Within DFT (r2SCAN), orthorhombic potassium niobate is found to have a calculated band gap Eg of 2.5 eV.
Within DFT (PBEsol), GaNbO4 (C2/m) (-0.75% uniaxial strain along [100]) is found to have a conduction-band effective mass of 1.67 mₑ.